With transition-state theory on HSE06-D3(BJ)//r2SCAN+rVV10 with a CCSD(T) cluster correction, we obtain for the reaction Si2H6(g) → SiH3* + SiH3* (dissociative adsorption; SiH3 goes to the Si atom and SiH3 to the Sn atom) at the two atoms of one dimer (bare Si and bare Sn) on H/Si(001)-(2×1), H-covered everywhere but the reaction site (in-plane supercell area 2.36 nm²) (remark: r2SCAN+rVV10 missed its lab check on barriers; one fragment hasn't reached its own site) a log rate (base 10, s⁻¹ per free site) with the gas at 1 Torr as the initial state, at 400 °C of 1.5, a log rate (base 10, s⁻¹ per free site) with the gas at 1 Torr as the initial state, at 600 °C of 1.5, a log rate (base 10, s⁻¹ per free site) with the gas at 1 Torr as the initial state, at 800 °C of 1.6, a log rate (base 10, s⁻¹ per free site) with the gas at 1 Torr as the initial state, at 1000 °C of 1.7, a lg(k/s⁻¹), adsorbed state → TS, at 400 °C of 8.4 and a lg(k/s⁻¹), adsorbed state → TS, at 600 °C of 9.2.
With scalar-relativistic LDA, we obtain for an isolated pair of neutral B and Sb atoms (lowest electronic state found, relative to the separate atoms) (remark: not checked against measurements) a V(r = 0.4 Å) of 1010.5 eV, a V(r = 0.45 Å) of 748.4 eV, a V(r = 0.5 Å) of 562.4 eV, a V(r = 0.6 Å) of 321.8 eV, a V(r = 0.7 Å) of 188.5 eV and a V(r = 0.8 Å) of 114.3 eV.